DFT results

Formula	Case	Theory	Remark	Lowest formation energy of an interfacial W vacancy (against bulk W) [eV]	Lowest formation energy of an interfacial W interstitial (against bulk W) [eV]
the coherent interface of W(001) with TiN(001)	matched at 1:1 surface cells, rotated by 0°, TiN strained by 5.9% and 5.9%	DFT (r2SCAN)	an idealized interface; the partner is strained, as a thick film wouldn't be; a lower structure may exist	3.03	7.39